Simulation summary

PET-OMat-S (machine-learned potential) gives Hf$_{2}$WN$_{3}$ (Immm) (remark: without LO-TO splitting) a highest optical phonon frequency at Γ of 520 cm⁻¹.